Computed values

PBE+D3(BJ) gives W4S7Te [Cm] a hole conductivity effective mass (directional harmonic mean) of 0.755 m_e.